First-principles data

Nb3LaBa3O12 (R3m) / r²SCAN / density ρ: 6.42 g/cm³
In3Pd4Mg2 (P-3m1) / r²SCAN (remark: elastically unstable) / density ρ: 8.66 g/cm³
Mo3KS3 (P6_3/m) / r2SCAN+rVV10 / density ρ: 4.85 g/cm³
inverse Heusler Mn2RhGa (F-43m) / r²SCAN (remark: elastically unstable) / density ρ: 8.43 g/cm³
Mn2SiO5 (Pnnm) / r2SCAN+U / density ρ: 3.72 g/cm³
HfRh6SiP3 (P-6) / r²SCAN / density ρ: 9.82 g/cm³
Al4Ga3CuLa2 (P-4m2) / r²SCAN / density ρ: 5.51 g/cm³
BiLaCaSrO6 (P-4n2) / r²SCAN / density ρ: 6.39 g/cm³